According to r²SCAN ΔSCF on r²SCAN+rVV10 geometries, an O atom (bonded to C, and to Hf of the surface) of intact adsorbed HCOOH on am-HfO2 with a surface OH concentration of 6.7 per nm² (adsorbate coverage of 0.84 per nm²) (remark: its lab check passed, but had no case like this; one small patch, and a learned potential made the glass; at best metastable, as a reacted form is lower) has an O 1s XPS shift due to initial-state effects, measured from the substrate's own peak of 1.86 eV.

According to r²SCAN ΔSCF on r²SCAN+rVV10 geometries, an O atom (in C9H17N2O3Zr; bonded to C and O; accepting an H bond from O) of the adsorbed product of the step O-Zr(C5H5)(NMe2)2* + O3 → O-Zr(C5H5)(NMe2)(NMeCH2-OOOH)* (earlier: ZrCp(NMe2)3 binds at O-H and loses NMe2 as HNMe2) on α-cristobalite SiO2(101) with 4.9 single silanols per nm² (coverage 0.61 per nm²) (remark: not checked against measurements; the product may have lower forms) has an O 1s core-level shift in the initial-state approximation (referenced to O bonded to O in gas-phase O3) of -0.66 eV.